{"formula": "cubic perovskite NiTlF3", "case": "(110) plane strained biaxially by -2%", "xc": "r2SCAN", "cell volume per atom [Å³/atom]": 13}